transition-state theory on HSE06-D3(BJ)//r²SCAN+rVV10 (no better than guessing on published processes) run on wurtzite CoO(0001) with 5.7 bridging OH per nm² (a model of cobalt's native oxide) versus amorphous HfO2 with 6.7 OH per nm², initial uptake of tetrakis(dimethylamido)hafnium after the inhibitor butanethiol (100 Pa; a layer with a one-molecule gap in each cell wherever it stays), precursor partial pressure 10 Pa (remark: r2SCAN+rVV10 missed its lab check on sticking probabilities; first steps on ideal surfaces, not a film's selectivity; one patch of a glass that a learned potential made; this approach missed its lab check on selectivity; uptake on HfO2 is rough; uptake on oxidised Co may be too low) finished: log10(rate on oxidised Co / rate on HfO2) at 150 °C = -48.2, log10(rate on oxidised Co / rate on HfO2) at 250 °C = -40.6